Calculated properties

[BKS (force field)] alpha-cristobalite SiO2: energy relative to the P3221 structure = 56.81 meV/atom
[SevenNet-l3i5 (machine-learned potential)] quartz-type GeO2: energy relative to the P3221 structure = -0.01 meV/atom